Simulation summary

TaMo3Ir2Co2 in Fmm2; r²SCAN+rVV10 (remark: doubtful: it includes the strain energy of another functional's geometry); formation energy per atom -0.13 eV/atom
Ti3VC2P2 in P-3m1; PET-OMat-S (machine-learned potential); polycrystalline transverse sound velocity 5.206 km/s; elastic Debye temperature θ_D 744.9 K
Zr2TiS6 in P-31m; r²SCAN+rVV10; harmonic mean of the directional hole effective masses 0.691 mₑ; Hill shear modulus 26.80 GPa; isotropic Young's modulus in the Voigt–Reuss–Hill (VRH) scheme 65.59 GPa; C11 146.6 GPa; C12 30.93 GPa
2H-NbSe2, +4.5% [1-100] uniaxial strain; rVV10; electronic DOS in a window of about ±0.2 eV centered on the Fermi energy 1.027 states/eV per atom; strain-induced change in total energy 15.36 meV/atom; axial stress under uniaxial loading (tensile positive) 4.863 GPa
Ni3PdInBi in P-6m2; PET-OMat-S (machine-learned potential); formation energy per atom 0.07 eV/atom
Hf2MnNi3 in R-3m, spins parallel; GGA-PBEsol; average volume per atom 13.5 Å³/atom
ZrNbRu2Co2 in Imm2, lattice fixed to that of TiNbRu2Co2; r²SCAN+rVV10; electronic DOS in a window of about ±0.2 eV centered on the Fermi energy 1.028 states/eV per atom
Ti6PtIn in Pm-3; r²SCAN; electronic DOS in a window of about ±0.2 eV centered on the Fermi energy 1.061 states/eV per atom
B2Al2AsSb3 in Fmm2; r²SCAN; formation energy per atom 0.16 eV/atom
SrYMg4Co2 in Amm2; MACE-MPA-0 (machine-learned potential) (remark: without LO-TO splitting); highest-frequency Γ mode without LO–TO splitting 240 1/cm
Mn13Fe3 in Amm2, ε_biax = -2.4% in the (100) plane; r²SCAN (remark: doubtful: it relaxed to a cell whose proportions differ from the given one's by over 8%); average volume per atom 14.0 Å³/atom
AgBaCoH6 in F-43m; GGA-PBEsol (remark: doubtful); harmonic mean of the directional hole effective masses 3.191 mₑ